monoclinic Ca4Nb2O9 in P2_1/c, monoclinic, V_Ca center, site 4e at 0.41 0.05 0.16, in the growth that favours it most by r2SCAN with HSE06 band edges (remark: By its imaginary polar vibration the perfect crystal would distort at 0 K, and these numbers are for the undistorted form) => defect formation energy of the +4 charge state for EF at the valence band edge -1.22 eV, defect formation energy of the +3 charge state for EF at the valence band edge -0.74 eV, defect formation energy of the +2 charge state for EF at the valence band edge 0.04 eV, defect formation energy of the +1 charge state for EF at the valence band edge 1.81 eV, defect formation energy of the 0 charge state for EF at the valence band edge 3.06 eV, defect formation energy of the -1 charge state for EF at the valence band edge 4.20 eV
rhombohedral Ti2CN in R-3m, rhombohedral, (10-11) facet, N-terminated, with Ti beneath and, on the other side, Ti-terminated, with C beneath by r²SCAN => surface energy γ̄ (mean of top and bottom surfaces) 3.16 J/m², tensile surface stress averaged over both faces and all in-plane directions -0.3 N/m